r2SCAN+rVV10 gives the reaction O-H* + Ru(EtCp)2 → O-Ru(EtCp)* + EtCpH (Ru(EtCp)2 = bis(ethylcyclopentadienyl)ruthenium) at a full inhibitor layer of butylphosphonic acid (bound by BuPO3H2 + OH* → PC4H10O3* + H2O; 0.7 per nm²) on methylated amorphous SiO2 with 2.8 × 10¹⁴ Si-CH3/cm² and 1.4 × 10¹⁴ OH/cm² (SiOCH model) (A = 1.45 nm² per cell) (remark: one patch of a glass that a learned potential made; the slab may have a lower form) a net Bader charge of the reacting O atom at the TS of -1.44 e, a net Bader charge of the reacting H atom at the TS of 0.42 e, a net Bader charge of the reacting Ru atom at the TS of 0.81 e and a net Bader charge of the reacting C atom at the TS of -0.18 e.